| compound | symmetry | system | theory | largest shift of a host atom [Å] |
|---|---|---|---|---|
| AuLaOS | Cmme, orthorhombic | neutral Au self-interstitial, 32 atoms/cell | DFT (r2SCAN) | 0.902 |
| alpha-NiK3O2 | - | neutral interstitial H atom, 24 atoms/cell | DFT (r2SCAN) | 0.232 |
| Zn2Pb3S5 | C2/m, monoclinic | neutral interstitial H atom, 30 atoms/cell | DFT (r2SCAN) | 0.389 |
| In9Mg2Sr | P4/mmm, tetragonal | neutral interstitial C atom, 24 atoms/cell | DFT (r2SCAN) | 0.104 |